When silver is calculated with AM05, the mean Fermi velocity ⟨vF⟩ is 13.84 10⁵ m/s.